Calculated properties

Formula	Symmetry	Case	Functional	Remark	Result
the reaction Ni(CH2CHCH2)(Cp)* → Ni(Cp)* + CH2CHCH2* on Si-terminated NiSi2(111) precovered with 5.2 I per nm²	-	1.15 nm² cell	rev-vdW-DF2	this method missed its lab check on clean surfaces' barriers; it binds differently on the clean surface	ΔE_TS relative to the clean surface (gas-phase reference for both) 1.08 eV
CH3Br adsorbate on the Si termination of HfSi(210) (axis convention b < c < a)	-	-	rev-vdW-DF2	this method missed its lab check on binding energies	harmonic ΔG_ads at 200 °C, 10 Pa 0.25 eV; harmonic ΔG_ads at 300 °C, 10 Pa 0.47 eV; harmonic ΔG_ads at 400 °C, 10 Pa 0.69 eV
AlN (aluminum nitride)	P63mc	interstitial Li atom at an edge-type threading dislocation (a-type), Burgers vector 1/3⟨11-20⟩, line along [0001], glide plane (1-100), core structure: 4 ring, one defect per 10.0 Å of line	r²SCAN	-	nearest-neighbour distance of Li in the bulk, charge state +1 1.92 Å; net charge on the lithium atom from Löwdin population analysis, for the bulk defect with total charge +1 0.85 e
B3-type BeO with Mg at 8.33% cation-site occupancy	-	no applied stress, one SQS realization with cell contents Be44Mg4O48	LDA	not checked against measurements	energy relative to the wurtzite phase 20.2 meV per formula unit
[Ru(C2H7NO)(H2O)4]²⁺ + C2H7NO = [Ru(C2H7NO)2(H2O)2]²⁺ + 2 H2O (aqueous)	-	ligand, in any protonation state: ethanolamine	r2SCAN-D4/SMD//B3LYP-D4 with 12 explicit outer waters	the same calculation in ωB97M-V/SMD missed its lab check; the method's mean absolute error on like measurements is 2.9 log units	log10 of the complex formation constant at 25 °C 10.5
reaction of aqueous HF2⁻ with Si(SiH3)3-Cl (a cluster model of Si after halogen etching) that breaks the Si-Cl bond	-	without additional explicit water molecules, etchant 1 mol L⁻¹, associative route	DLPNO-CCSD(T)/CBS//B3LYP-D4 plus ωB97M-V/SMD solvation	this method missed its lab check; no saddle was found, so a constrained structure stands in for it; in ωB97M-V/SMD it lies below a neighboring minimum, so is no barrier from that side; with so few waters the separated reactants lie too high, so the etchant seems too reactive	ΔG‡(TS1) vs. separated reactants (Si–F formation + H transfer, 25 °C) 27.2 kJ mol⁻¹
AbbA-BccB-CaaC-AccA-stacked 4-layer GaS	-	stacking listed bottom to top, anions in uppercase	optB86b-vdW	not checked against measurements	electrostatic potential offset of layer 2 relative to layer 1 (averaged over each layer's atoms, layers labelled from the bottom) -8.4 mV; electrostatic potential offset of layer 3 relative to layer 2 (averaged over each layer's atoms, layers labelled from the bottom) -15.3 mV; electrostatic potential offset of layer 4 relative to layer 3 (averaged over each layer's atoms, layers labelled from the bottom) -7.0 mV
MgO (magnesium oxide)	-	V(Mg)-Ga(Mg) associate, lowest-energy structure taken separately for each charge	DD-r2SCAN	the supercell may bias an open shell's anisotropy; not checked against measurements	minimum dE_f/dε over defect orientations for biaxial tensile strain in the (001) plane, q = +1, E_F at the VBM -49 meV/%; largest (most positive) strain derivative of the formation energy among defect orientations, (001) biaxial tension, charge state +1, Fermi level at the valence band maximum -1 meV/%; dE_f/dε for uniaxial stress ∥ [110] (ε > 0 in tension, q = +1, E_F = E_VBM, min. over orientations) -29 meV/%; upper limit over orientations of the formation energy vs. tensile strain slope, uniaxial stress along [110], charge +1, Fermi energy at the valence band edge -1 meV/%
MgZnO2 (Pmc21) with Ga on 3.12% of the Mg sites (6.6×10²⁰ cm⁻³)	-	ordered alloy, periodic array of neutral dopants, at the undoped r2SCAN lattice, no spin-orbit coupling	LAK on r2SCAN geometries	not checked against measurements	Fermi level position above the CBM 0.729 eV
CNH2* → NH2* + C* on Al-terminated NiAl(100)	-	-	r2SCAN+rVV10//rev-vdW-DF2	not checked against measurements	surface reaction energy ΔE, each adsorbate in its own cell -2.25 eV
bare CoSi2(111), ending in a Si-Co-Si trilayer	-	surface Co atom (bonded to 7 Si, and to Al of the adsorbate; 0.5 Å below the adsorbate-free surface's top heavy atom) beside reacted AlMeCl2 (split into AlCl2 (on Co) and CH3 (on Si)), coverage 0.91 per nm²	r2SCAN+rVV10	other products may be lower	minimum Co–Si bond length 2.25 Å; longest Co–Si bond length 2.39 Å; substrate–adsorbate bond distance d(Co–Al) 2.36 Å
shorted parallel-plate capacitor made of (0001)-oriented WZ Ga0.67Sc0.33N and (111)-oriented, zirconium-terminated ZrN electrodes	-	single-domain film 8 cation planes thick, less abundant cation ordered in zigzag chains, ZrN in the rock-salt structure strained to match the film	HSE06 band edges on the r2SCAN+rVV10 line-up	this method missed its lab check; an interface reacted; carriers spilled into the film in r2SCAN+rVV10, so barriers and fields reflect a pinned band edge, not the interface	electron SBH at the interface on the tail side of the polarization vector 0.28 eV; electron injection barrier at the electrode to which the polarization points 1.66 eV; hole barrier height for polarization directed away from the interface 4.02 eV; hole SBH at the interface on the head side of the polarization vector 2.63 eV